Within hybrid DFT (HSE06), SbO5As in #62 is found to have a computed E_gap of 3.4 eV.
InPbF7 in #2 was studied in hybrid DFT (HSE06), where its computed E_gap equals 3.9 eV.
Within hybrid DFT (HSE06), gamma-In2S3 in #164 is found to have a computed E_gap of 1.4 eV. When In2S3 (γ, P-3m1) is measured, the optical gap is 1.88 eV (300 K, As-doped, absorption).
Within hybrid DFT (HSE06), PbCaCl6 in #149 is found to have a computed E_gap of 2.7 eV.
Within hybrid DFT (HSE06), SnThF6 in #4 is found to have a computed E_gap of 5.8 eV.
chalcopyrite CaGeN2 was studied in hybrid DFT (HSE06), where its computed E_gap equals 4.0 eV.
PuCoSb2 in P4/nmm was studied in DFT (r2SCAN), where its computed E_gap equals 0.0 eV.
BePb2O3 in #150 was studied in HSE06+D3, where its computed E_gap equals 2.0 eV.
LiCu2I3 in Cmc21 was studied in r2SCAN+rVV10, where its computed E_gap equals 2.4 eV.
Within hybrid DFT (HSE06), RbI2 in #14 is found to have a computed E_gap of 2.3 eV.
CuTlNa2O2 in #139 was studied in hybrid DFT (HSE06), where its computed E_gap equals 0.7 eV.
Within hybrid DFT (HSE06), GaBa2SbO6 in #225 is found to have a computed E_gap of 2.1 eV.
RuCeB2 in #62 was studied in DFT-PBE, where its computed E_gap equals 0.0 eV.
Tl3AlF6 in I4/m was studied in hybrid DFT (HSE06), where its computed E_gap equals 4.5 eV.
defect chalcopyrite Al2ZnSe4 was studied in an optimally tuned hybrid with spin-orbit coupling, where its computed E_gap equals 3.9 eV. In the lab, it shows a band gap of 3.68 eV (single crystal, 10 K, direct, from A exciton series limit, E||c, excitonic reflection spectra).
AlCuTe2 in #115 was studied in HSE06+D3, where its computed E_gap equals 1.8 eV. Experimentally, AlCuTe2 (I-42d) has a band gap of 2.06 eV (approximate).